DFT results

According to PBEsol ΔSCF on r²SCAN+rVV10 geometries, a C atom (bonded to 2 F and C; one of 2 alike) of intact adsorbed hexafluorobutadiene on fluorinated m-HfO2(-111) at a coverage of 18.3 F atoms nm⁻² (adsorbate coverage of 0.76 per nm²) (remark: its lab check passed, but had no case like this; the surface is metastable, as it has a lower form) has a C 1s core ionization energy (relative to the vacuum level of the surface with no adsorbate, calibrated using one experimental peak) of 295.46 eV.